PBE+rVV10L+U gives AgCuCr2O4 [C2/m] (remark: doubtful) a hole mass (harmonic mean over directions) of 2.460 m_e.

AM05 predicts that Si$_5$C$_3$ [Pm, No. 6] (+2% strain along the [100] axis, no transverse cell relaxation) has a density of states within about 0.2 eV of the Fermi level of 0.141 states/eV per atom.

B3LYP predicts that ordered MoS$_{1.5}$Te$_{0.5}$ [P3m1, No. 156] has a calculated smallest direct gap of 1.766 eV.

PBEsol predicts that ordered Hf$_{0.5}$Zr$_{0.25}$Ti$_{0.25}$S$_2$ [I-4, No. 82] has a calculated smallest direct gap of 0.637 eV.

r2SCAN+SOC predicts that MgHgZnTe3 [Cm] (remark: doubtful: it includes the strain energy of another functional's geometry) has an energy of formation of -0.59 eV/atom.

r2SCAN predicts that ordered AlP$_{0.75}$As$_{0.25}$ [Amm2, No. 38] (uniaxial strain ε = -1.2% along [010]) has a lowest optical phonon at the zone centre (negative if imaginary) of 90.99 cm⁻¹, a mean electronic relative permittivity of 7.529 and a long-wavelength refractive index (mean over directions) of 2.744.

PBEsol gives a 2D slab of AlOCl (aluminium oxychloride) (lattice fixed to that of FeOCl) a mean distance to the nearest neighbour of 2.042 Å, a height between the outermost atoms of 4.936 Å and a mean distance from the Al site to its 2 nearest neighbours of 1.905 Å.

HSE06@PBE gives ordered Mg$_{0.5}$Cd$_{0.25}$Zn$_{0.25}$S [I-42m, No. 121] (-1.2% (001) biaxial strain) a calculated smallest direct gap of 3.293 eV.

rVV10 predicts that fcc nickel has a density of states at the Fermi level of 1.727 states/eV per atom, a mean Fermi velocity of 2.805 10⁵ m/s, a spin polarisation near the Fermi level of -80.39 %, a shear modulus (Hill average) of 90.14 GPa, a Young's modulus (Hill average) of 233.6 GPa and an elastic constant C11 of 265.8 GPa. In experiments on it, the shear modulus is 76 GPa (fcc), the Young's modulus is 210 GPa (fcc) and the C11 is 247 GPa (cubic, single crystal, 298 K).

PET-OMAD-S (machine-learned potential) gives ordered CdS$_{0.5}$Se$_{0.5}$ [P-4m2, No. 115] an energy of formation of -0.59 eV/atom.

PBE+D3 gives ordered Ga$_{0.5}$Al$_{0.5}$As$_{0.5}$Sb$_{0.5}$ [P3m1, No. 156] an energy of formation of -0.23 eV/atom.

PBE predicts that NiCo$_5$Nb$_2$Ti$_2$ [P4/mmm, No. 123] (uniaxial strain ε = +1.5% along [110]) has a calculated band gap of 0.00 eV.